Calculated properties

We ran PBEsol ΔSCF on r2SCAN geometries on a pair made of a tin atom occupying an indium lattice site and a missing zinc atom in InGaZnO4 (P2/m) (Ga and Zn ordered in rows, charge -1, on the In site with 6 O at 2.17 to 2.23 Å, atom: O with 1 Sn at 2.02 Å and 2 In at 2.12 to 2.13 Å, 2.0 Å from the defect) (remark: such values missed their lab check) and found that its core-level O 1s binding-energy shift (relative to the same site in the perfect crystal) is -0.57 eV and its core-level O 1s binding-energy shift (relative to the mean over O's sites in the perfect crystal) is -0.80 eV.